| Compound | Symmetry | Theory | Remark | Energy of mixing from Pb3CdSeTe3 and Sn3CdSeTe3 in the Pmmm structure [meV/atom] |
|---|---|---|---|---|
| CdPbSeSn₂Te₃ | Pmmm | r2SCAN meta-GGA | doubtful: it includes the strain energy of another functional's geometry | -2.686 |